Simulation summary

Crystal & Space group & System & Method & Remark & Energy of the lowest plasmon for the best-conducting or the mean polarisation [eV] \\
\hline
Cu12Be3Si4 & I-43d & wavelength: 633, thickness: 10 & r2SCAN, for the best-conducting or the mean polarisation & above a zero of ε1 at 0.56 eV that is too damped to count & 18.46 \\